crystal	space group	theory	remark	formation enthalpy [eV atom⁻¹]	observed
Sc4SeN3	Pm-3m	DFT (LDA)	doubtful: it includes the strain energy of another functional's geometry	-1.8	-
Li2PdH2	I4/mmm	DFT-r2SCAN	-	-0.5	-
hexagonal nickel trialuminide	P-6m2, no. 187	PET-OMat-S (machine-learned potential)	-	-0.2	NiAl3 (orthorhombic, Pnma): formation enthalpy = -36 kcal/mol (298 K)
cubic O3SSr4	Pm-3m, no. 221	DFT-PBEsol	-	-2.5	-